Pt<sub>5</sub>SSe<sub>8</sub>Te in P3m1, #156 by rev-vdW-DF2 => heat of formation -0.37 eV/atom
AgAu<sub>2</sub>Ca<sub>3</sub>Tl<sub>3</sub> in P-62m, #189 by PET-OMAD-S (machine-learned potential) => heat of formation -0.51 eV/atom
AlGaSe<sub>2</sub> in I4/mcm, #140 by MACE-MPA-0 (machine-learned potential) => heat of formation -0.62 eV/atom
Ni5Cu3In4 in P3m1 by PBEsol => heat of formation -0.05 eV/atom
Mn<sub>3</sub>Ni in Pm-3n, #223 by TM (remark: doubtful: it includes the strain energy of another functional's geometry) => heat of formation 0.09 eV/atom
CdPt<sub>2</sub>W in P4/mmm, #123 by HSE06 => heat of formation -0.36 eV/atom
Nb<sub>3</sub>Pt<sub>2</sub>Ti<sub>3</sub> in Pmm2, #25 by r2SCAN+SOC => heat of formation -0.63 eV/atom
Cu<sub>7</sub>Ge in Fm-3m, #225 by r2SCAN => heat of formation 0.01 eV/atom
ZnRhH6 in R-3 by HSE06 (remark: doubtful: it includes the strain energy of another functional's geometry) => heat of formation 0.27 eV/atom
Cd5S3Se2 in Cm by PBEsol => heat of formation -0.59 eV/atom
Ge<sub>3</sub>S<sub>5</sub>Se in R3, #146 by HSE06+D3(BJ) (remark: doubtful: it includes the strain energy of another functional's geometry) => heat of formation -0.35 eV/atom
AlTiW<sub>6</sub> in P4/mmm, #123 by HSE06 (remark: doubtful: it includes the strain energy of another functional's geometry) => heat of formation 0.07 eV/atom
K2NaLaF6 in P4/mcc by SCAN (remark: doubtful: it includes the strain energy of another functional's geometry) => heat of formation -3.47 eV/atom
S<sub>3</sub>Sn<sub>4</sub>Te in C2/m, #12 by TM (remark: doubtful: it includes the strain energy of another functional's geometry) => heat of formation -0.42 eV/atom
cubic perovskite GaLaO<sub>3</sub> by RPA@r2SCAN => heat of formation -2.91 eV/atom
LaPd<sub>4</sub>Zn in Cmmm, #65 by LDA (remark: doubtful: it includes the strain energy of another functional's geometry) => heat of formation -0.68 eV/atom
MnP-type WP in Pnma by r2SCAN => heat of formation -0.39 eV/atom
YPt4Ag in F-43m by PET-OMat-S (machine-learned potential) => heat of formation -0.74 eV/atom
Cu2Bi2HfO4SeS in Cmcm by PBEsol => heat of formation -1.49 eV/atom
AuTi<sub>2</sub>V in P4/mmm, #123 by RPA@r2SCAN => heat of formation -0.23 eV/atom
RbNaSc2S4 in P-6m2 by PBEsol => heat of formation -1.79 eV/atom
Co<sub>2</sub>MnTl<sub>3</sub> in P4/mmm, #123 by PBEsol => heat of formation 0.57 eV/atom
LaBi2 in Cmmm by RPA@r2SCAN (remark: doubtful: it includes the strain energy of another functional's geometry) => heat of formation -0.77 eV/atom
Rb<sub>2</sub>Sb<sub>2</sub>Se<sub>3</sub>Te in P1, #1 by r2SCAN => heat of formation -0.76 eV/atom